At the a constant relaxation time in r2SCAN with spin-orbit coupling level, chalcopyrite silver gallium ditelluride (temperature: 300, doping: 20) shows a thermopower at 300 K for hole doping of 10²⁰ cm⁻³ within the constant scattering time approximation of 96 μV/K.